HfSiC<sub>2</sub> in R3m | PET-OMat-S (machine-learned potential) (remark: doubtful: the cell is unstable against strain in DFT) | isotropic shear modulus μ (Hill approximation) 53.65 GPa | VRH-averaged elastic modulus E 144.8 GPa | second-order elastic constant C<sub>11</sub> 274.3 GPa | second-order elastic constant C<sub>12</sub> 86.75 GPa | second-order elastic constant C<sub>13</sub> 94.87 GPa | second-order elastic constant C<sub>33</sub> 344.7 GPa
TiZrSrBaO<sub>6</sub> in Pmmm | PBE | theoretical energy band gap 2.27 eV
Ga<sub>2</sub>InAlS<sub>6</sub> in R3, uniaxial strain ∥ [11-20]: +3%, transverse dimensions constant | PBE+D3 | strain energy 7.185 meV atom⁻¹ | σ (uniaxial, tension positive) 3.826 GPa
A-lanthanum oxide, ε<sub>biax</sub> = -1.5% in the (11-20) plane | HSE06 | theoretical energy band gap 5.27 eV; vs experiment: unstrained La2O3 (P-3m1): band gap 6.0 eV
body-centered cubic niobium | GFN1-xTB (tight binding) | bulk modulus B<sub>0</sub> 99 GPa; vs experiment: bulk modulus 168 GPa (adiabatic)
tantalum diselenide (TaSe<sub>2</sub>), isolated sheet, uniaxially strained by +0.75% along a shortest lattice vector | PBE | average nearest-neighbor distance ⟨d<sub>NN</sub>⟩ 2.611 Å | distance between the outermost atomic planes 3.349 Å | shortest center-to-vertex distance in the Se coordination polyhedron 2.611 Å | first-shell Se bond distance (max.) 2.619 Å | in-plane lateral strain -0.260 %
La<sub>2</sub>ZnP<sub>2</sub>Te in P-6m2, (0001) biaxial strain, ε<sub>∥</sub> = +1.5%, ε<sub>⊥</sub> = 0 | PBE0@PBE | theoretical energy band gap 2.68 eV
GeCSe<sub>4</sub> in Cc | PBE | average Se-site bond length (first coordination sphere) 2.139 Å
Hf<sub>2</sub>CaSnO<sub>6</sub> in Amm2 | PBE (remark: doubtful) | CBM effective mass 0.87 m_0
TiNbO4 in I-4m2, -1.6% uniaxial strain along [110] | TPSS | DOS within ~0.2 eV of E<sub>F</sub> 0.524 states/eV per atom | spin polarisation in the vicinity of the Fermi level 74.25 % | maximum local spin moment 0.473 μB
Pd<sub>2</sub>Ba<sub>2</sub>LiNaH<sub>6</sub> in P-3m1 | r2SCAN | average volume per atom 15.5 Å^3/atom
ordered SnTe<sub>1.5</sub>S<sub>0.5</sub> in Cm | LAK | theoretical energy band gap 0.00 eV